{"formula": "4H-carborundum", "case": "nearest-neighbor Ti_Si–v_Si pair, 4H, charge state -2, S = 1, Si(h) and Si(k) sites, approx. Cs symmetry", "xc": "r2SCAN on HSE06 geometries", "integrated spin density summed over all C sites [electrons]": 1.94, "integrated spin density summed over all Si sites [electrons]": 0.07, "integrated spin density summed over all Ti sites [electrons]": -0.01}